Computed values

* In10Sb3PAs6 (space group P1): rSCAN (remark: doubtful: it includes the strain energy of another functional's geometry) energy of mixing from In5P2As3 and In5Sb2As3 in the C2 structure 6.730 meV/atom